{"compound": "Na2Ga2Se3Te", "space_group": "C2", "system": "on the lattice of Ag2Ga2Se3Te", "method": "HSE", "lowest ω_opt(Γ) (< 0 if imaginary) [1/cm]": 33.29}
{"compound": "Nb9Fe2Ru", "space_group": "C2/m", "system": "+2% biaxial strain in the (001) plane, other dimensions held", "method": "SevenNet-0 (machine-learned potential)", "lowest ω_opt(Γ) (< 0 if imaginary) [1/cm]": 24.13}
{"compound": "L12 Fe3Ga", "system": "applied [001]–[110] shear of +1.5%", "method": "PET-OMat-S (machine-learned potential)", "lowest ω_opt(Γ) (< 0 if imaginary) [1/cm]": 181.0}
{"compound": "Na2HgSiS4", "space_group": "I-42m", "method": "r²SCAN", "lowest ω_opt(Γ) (< 0 if imaginary) [1/cm]": 44.95}
{"compound": "Ba4SeTe3", "space_group": "Cmmm", "method": "GGA-PBEsol", "lowest ω_opt(Γ) (< 0 if imaginary) [1/cm]": 42.64, "average ε∞": 6.105, "lattice thermal conductivity at 300 K, averaged over x, y and z [W/(m·K)]": 4.102, "isotopically pure lattice thermal conductivity κ_pure at 300 K, averaged over x, y and z [W/(m·K)]": 4.157, "directionally averaged long-wavelength refractive index": 2.471}
{"compound": "CsY2TlS4", "space_group": "P-6m2", "system": "in the unit cell of CsY2TlSe4", "method": "rVV10+SOC", "lowest ω_opt(Γ) (< 0 if imaginary) [1/cm]": 26.09}
{"compound": "CdHg2Zn3S6", "space_group": "Pmm2", "method": "PET-OMat-S+D3(BJ) (machine-learned potential)", "lowest ω_opt(Γ) (< 0 if imaginary) [1/cm]": 21.25, "lattice thermal conductivity at 300 K, averaged over x, y and z [W/(m·K)]": 2.013, "isotopically pure lattice thermal conductivity κ_pure at 300 K, averaged over x, y and z [W/(m·K)]": 2.065}
{"compound": "Mg2HgZnTe4", "space_group": "P3m1", "method": "GGA-PBEsol", "lowest ω_opt(Γ) (< 0 if imaginary) [1/cm]": 20.72}
{"compound": "CeFeGe3", "space_group": "I4mm", "system": "+2% [001] uniaxial strain, lateral dimensions fixed", "method": "CHGNet 0.3.0 (machine-learned potential)", "lowest ω_opt(Γ) (< 0 if imaginary) [1/cm]": 42.94}
{"compound": "eta-Ti3N2", "space_group": "R-3m", "system": "under 20 GPa pressure", "method": "HSE", "lowest ω_opt(Γ) (< 0 if imaginary) [1/cm]": 177.9}
{"compound": "LuZrZnCd", "space_group": "I4/mmm", "method": "HSE12s", "lowest ω_opt(Γ) (< 0 if imaginary) [1/cm]": 79.52}
{"compound": "Ti4Co7Ni", "space_group": "P2/m", "system": "under 20 GPa pressure", "method": "r²SCAN", "lowest ω_opt(Γ) (< 0 if imaginary) [1/cm]": -50.46}
{"compound": "CaScLi2Ga2", "space_group": "P-3m1", "system": "+1.5% biaxial strain parallel to (0001)", "method": "HSE", "lowest ω_opt(Γ) (< 0 if imaginary) [1/cm]": 79.26}
{"compound": "KHI2", "space_group": "I4/mcm", "method": "PET-OMat-S (machine-learned potential)", "lowest ω_opt(Γ) (< 0 if imaginary) [1/cm]": 32.84}
{"compound": "Ga2Se2Te", "space_group": "I41md", "system": "+0.5% uniaxial strain along [001]", "method": "r²SCAN", "lowest ω_opt(Γ) (< 0 if imaginary) [1/cm]": 44.81, "average ε∞": 6.226, "directionally averaged long-wavelength refractive index": 2.495, "optical anisotropy Δn (ne − no)": -0.092}
{"compound": "CdZnGaAl2", "space_group": "I4mm", "method": "GGA-PBEsol", "lowest ω_opt(Γ) (< 0 if imaginary) [1/cm]": 60.65}
{"compound": "MnFe2", "space_group": "Cmcm", "system": "+2.4% biaxial strain parallel to (100)", "method": "MEAM (force field)", "lowest ω_opt(Γ) (< 0 if imaginary) [1/cm]": 76.90}
{"compound": "TiWCoCu", "space_group": "Pmmm", "system": "[001] axis strained uniaxially by -1%", "method": "r²SCAN", "lowest ω_opt(Γ) (< 0 if imaginary) [1/cm]": 134.5}
{"compound": "SrAgZn2Al", "space_group": "Imm2", "method": "MACE-MPA-0 (machine-learned potential)", "lowest ω_opt(Γ) (< 0 if imaginary) [1/cm]": 69.26}
{"compound": "ordered Ga0.6Al0.4Sb", "space_group": "Imm2", "method": "r²SCAN", "lowest ω_opt(Γ) (< 0 if imaginary) [1/cm]": 51.43, "lattice thermal conductivity at 300 K, averaged over x, y and z [W/(m·K)]": 36.76, "isotopically pure lattice thermal conductivity κ_pure at 300 K, averaged over x, y and z [W/(m·K)]": 37.47}
{"compound": "MoSnO4", "space_group": "P213", "system": "+1.5% biaxial strain in the (001) plane", "method": "r²SCAN", "lowest ω_opt(Γ) (< 0 if imaginary) [1/cm]": 45.86, "average ε∞": 4.230, "directionally averaged long-wavelength refractive index": 2.057}
{"compound": "ordered Cd0.25Hg0.25Zn0.5S", "space_group": "R3m", "system": "-4.5% [11-20] uniaxial strain, lateral dimensions fixed", "method": "Stillinger-Weber (force field)", "lowest ω_opt(Γ) (< 0 if imaginary) [1/cm]": 51.02}
{"compound": "ordered RbCl0.25Br0.75", "space_group": "Pm-3m", "system": "+2.4% [110] uniaxial strain, lateral dimensions fixed", "method": "GGA-PBEsol", "lowest ω_opt(Γ) (< 0 if imaginary) [1/cm]": 31.93}
{"compound": "Heusler YPd2Sn", "method": "MACE-MPA-0 (machine-learned potential)", "lowest ω_opt(Γ) (< 0 if imaginary) [1/cm]": 65.40}
{"compound": "AlB4N5", "space_group": "Imm2", "method": "GFN1-xTB (tight binding)", "lowest ω_opt(Γ) (< 0 if imaginary) [1/cm]": 249.3}
{"compound": "ordered Mg0.5Zn1.5Ag", "space_group": "P6/mmm", "method": "GGA-PBEsol", "lowest ω_opt(Γ) (< 0 if imaginary) [1/cm]": -26.04}
{"compound": "MoRh2Zn", "space_group": "P4/mmm", "method": "r²SCAN", "lowest ω_opt(Γ) (< 0 if imaginary) [1/cm]": 137.2}
{"compound": "trirutile-type MgBi2O6", "system": "-0.5% biaxial strain parallel to (001)", "method": "r²SCAN", "remark": "doubtful", "lowest ω_opt(Γ) (< 0 if imaginary) [1/cm]": 61.90}
{"compound": "BaAu2Sn2", "space_group": "I4/mmm", "method": "AM05", "remark": "doubtful: it relaxed to a cell whose proportions differ from the given one's by over 8%", "lowest ω_opt(Γ) (< 0 if imaginary) [1/cm]": 43.68}
{"compound": "Ag10CoNi", "space_group": "I4/mmm", "method": "PET-OMat-S (machine-learned potential)", "lowest ω_opt(Γ) (< 0 if imaginary) [1/cm]": 53.58}
{"compound": "SnGe8C3", "space_group": "Pmm2", "method": "GGA-PBEsol", "lowest ω_opt(Γ) (< 0 if imaginary) [1/cm]": -693.1}
{"compound": "NiAs-type ScTe", "space_group": "P63/mmc", "method": "MACE-MPA-0 (machine-learned potential)", "lowest ω_opt(Γ) (< 0 if imaginary) [1/cm]": 110.8}